Computed values

Compound	Symmetry	Case	Theory	Au quadrupole splitting [mm/s]	EFG tensor eigenvalue Vzz for Au [×10²¹ V/m²]	Asymmetry parameter of the electric field gradient at Au
Sr2Pd6AuGe	C2/m	197Au Mössbauer spectrum	r2SCAN meta-GGA	-3.55	-33.1	0.25